Calculated properties

formula & system & method & remark & result \\
\hline
WI₃ adsorbate on W(110) & - & r2SCAN+rVV10//rev-vdW-DF2 & the same calculation in rev-vdW-DF2 missed its lab check; a bond is so stretched that an adsorbate may be little more than its pieces; some starts fell apart, so it may be short-lived & binding energy to the surface (negative if bound) -7.72 eV; formation energy, ΔE_form, using solid W, HI gas and H₂ gas as references -6.10 eV \\
amorphous mixed oxide of indium, gallium and zinc in the atomic proportions 1:2:1 & interstitial H (charge 0; as H on metal; nearest metals Zn at 1.7 Å, Ga at 2.3 Å, Ga at 2.6 Å, Ga at 2.9 Å and Ga at 3.0 Å) & r2SCAN & not checked against measurements; a learned potential made the glass; this form is never the stable one in HSE06 & standard deviation of the full EPR spectrum due to In, Ga and H hyperfine splittings 18.6 mT; RMS field spread σB of the whole In, Ga and H EPR hyperfine pattern about its center of gravity (largest single-nucleus contribution excluded) 3.8 mT; normalized participation ratio of the spin density (~170-atom cell) 0.033 \\
oxidative addition reaction Rh(CH₂CHCH₂)(CO)₂ + CH₃CH₂I → Rh(CH₂CHCH₂)(C₂H₅)I(CO)₂ in the gas phase & - & ωB97X-D3(BJ) & - & Hirshfeld partial charge on Rh in the reaction product 0.32 e \\
Be–In pair (neutral atoms, isolated) & lowest-energy state found, with respect to the isolated atoms & scalar-relativistic Hartree-Fock & not checked against measurements & pair potential V(r) at r = 0.9 Å 63.45 eV; pair potential V(r) at r = 1 Å 41.75 eV; pair potential V(r) at r = 1.1 Å 28.37 eV; pair potential V(r) at r = 1.2 Å 19.74 eV; pair potential V(r) at r = 1.3 Å 13.92 eV; pair potential V(r) at r = 1.4 Å 9.850 eV \\
gas-phase dissociative ionization e⁻ + TMDSO → CH3SiHOSiH(CH3)2⁺ (rearranged) + CH3 + 2 e⁻ & parent molecule: 1,1,3,3-tetramethyldisiloxane & ωB97M-V//ωB97X-D3(BJ) & not checked against measurements & reaction threshold energy from thermochemistry at 0 K 10.08 eV \\
near-interface oxygen vacancy in a-HfO₂/a-SiO₂ & interface 1, depth 0.3 Å into a-HfO₂, CN(Hf) = 1, CN(Si) = 1 & HSE06 & one site in one model; a lower structure may be missing; this method missed its lab check & effective correlation energy U for defect charge q = +1 -1.66 eV \\
Co atom dissolved interstitially in amorphous TiO₂ & total charge +3, sample mean over the set of cells & r2SCAN & a learned potential made the glass & Bader charge of Co in the initial state of the migration 1.65 e; total spin moment at the initial state (IS) of the hop 3.3 μB; dNN(Co) in the initial state of migration 1.86 Å; glass strain energy at the initial minimum of the migration path 3.50 eV \\
gaseous Ga2(C5H10N)2H4 in the saturated vapor over solid Ga2(C5H10N)2H4 (C5H10N has SMILES C1CC[N-]CC1) & molecular crystal, space group P21/c, 2 formula units per primitive cell & r2SCAN-D4//rev-vdW-DF2 & the same calculation in rev-vdW-DF2 missed its lab check on differences between like compounds; melting and decomposition are ignored; this method overstates metal-organics' vapor pressures, on average over tenfold & mole fraction at T(P_vap = 1 Torr) 1 \\